{"formula": "monoclinic bismuth indium selenide BiInSe2", "sg": "#12", "case": "negative charge carriers (e⁻)", "xc": "r2SCAN+SOC", "remark": "The undoped crystal's own electrons and holes change the coefficient by 10 μV/K or more up to 10²⁰ per cm³ at 300 K, up to 10²⁰ at 600 K and up to 10²⁰ at 900 K, and the second set's often at heavier doping and lower temperature too. Those values, of which some even have their sign reversed, hang on the overlap, and on giving electrons and holes the same relaxation time. r2SCAN can close a real gap. HSE06 gives these bands no gap", "(PF/τ)_max (300 K) [×10¹⁰ W/(m K² s)]": 1.9, "(PF/τ)_max (600 K) [×10¹⁰ W/(m K² s)]": 6.6, "(PF/τ)_max (900 K) [×10¹⁰ W/(m K² s)]": 12}